First-principles data

formula  space group  case  method  remark  solute-vacancy binding energy (positive if they attract) [eV]
OsAl  Pm-3m  La migration by the vacancy mechanism, on Al's site, paired with a vacancy of Al  optB86b-vdW on r2SCAN geometries  not checked against measurements; in the lowest pair an atom of Os has filled the Al vacancy and left its own site empty  1.27
VN  No. 187  vacancy-mediated Ta diffusion, replacing vanadium, with a vanadium-site vacancy as its partner  optB86b-vdW on r2SCAN geometries  not checked against measurements  0.60